Calculated properties

Q: What does r2SCAN on HSE06 geometries give for C on Si's site next to a vacancy of Si in 4H-SiC (space group P63mc) (4H polytype, charge -1, spin 3/2, on the hexagonal site of Si and the quasi-cubic site of Si, about Cs symmetry, nucleus: Si with 4 C at 1.87 to 1.92 Å, 1.88 Å from the atom with the most spin, mean of 2 alike) (remark: the isotropic part lacks core polarization)?
A: The isotropic part of the ²⁹Si hyperfine tensor is 12.3 MHz and the anisotropic HF interaction constant b for ²⁹Si (defined by A∥ = a + 2b) is 0.27 MHz.